DFT results

cubic LuCu4Ag [F-43m, cubic]; isotropic Eliashberg theory in PBEsol; T_c (isotropic Migdal–Eliashberg): 0.0 K
trigonal BaGaSnH [P3m1, trigonal]; HSE06; theoretical direct gap E_g^dir: 0.88 eV